First-principles data

According to r2SCAN+rVV10, intermetallic CaBeTiPb2 (P4/nmm) has a calculated bandgap energy of 0.00 eV.
At the DFT (LDA) level, Ag9CuIn2Sn4 (Cm) (+1% uniaxial strain along [100]) shows a calculated bandgap energy of 0.00 eV.
According to HSE06@PBE, sodium bismuth zirconium oxide (NaBiZr2O6) (R3) (-1% biaxial strain in the (10-10) plane) has a calculated bandgap energy of 4.39 eV.
At the DFT-r2SCAN level, intermetallic Pt2LaZn (P4/mmm) shows a calculated bandgap energy of 0.00 eV.